DFT results

compound & symmetry & system & expt. & method & remark & calculated smallest direct gap [eV] \\
\hline
Fr$_2$ScInCl$_6$ & Fm-3m, #225 & - & - & HSE06 & - & 3.945 \\
GaAl$_4$N$_2$As$_3$ & R3m, #160 & (11-20) surface plane, 7.3 Å film & - & HSE06 & doubtful: the cells may differ in a second way, such as a distortion that only some of them made, so their differences needn't come from the stated change & 2.194 \\
In$_2$GaP$_2$As & Cm, #8 & (010) surface plane, 8.2 Å film & - & HSE06 & - & 1.957 \\
HfZr3S8 & R-3m & - & - & HSE06+D3 & - & 1.744 \\
In$_4$GaP$_5$ & I-4, #82 & (100) surface plane, 13.7 Å film & bulk Ga0.2In0.8P (alloy, F-43m): band gap = 1.54 eV (single crystal, 300 K, direct, absorption) & GW (G0W0 from PBEsol) & - & 1.835 \\
YHBrI & R3m, #160 & freestanding sheet, 2 layers & - & HSEsol & - & 4.189 \\
InGa4PAs4 & R3m & (11-20) surface, 8.1 Å film & - & HSE06 & - & 1.951 \\
Rb$_2$MoO$_2$S$_2$ & C2/c, #15 & - & - & optB88-vdW & - & 2.397 \\
AsO$_2$ & Pnma, #62 & freestanding sheet, 2 layers & - & TASK & - & 4.878 \\
Zr$_2$Sn$_2$S$_7$Se & Pm, #6 & - & - & r2SCAN+D3(BJ) & - & 0.360 \\
Sc$_6$TeO$_{12}$ & R-3, #148 & (10-11) surface plane, 11.8 Å film & - & N12-SX & - & 4.823 \\
Hg$_2$Zn$_2$S$_3$Se & Cm, #8 & (010) surface plane, 6.0 Å film & - & WC & - & 2.037 \\
Na$_2$TlAs & P2$_1$/m, #11 & - & - & HSE06 & - & 0.655 \\
KBr2 & C2/m & - & - & HSEsol & - & 3.359 \\
ZrS$_2$I$_2$ & C2/m, #12 & freestanding sheet, 2 layers & - & r2SCAN+D3(BJ)-ATM & - & 1.692 \\
Na2Tl3Br5 & C2/m & (110) surface, 8.4 Å film & - & GAM & - & 2.922 \\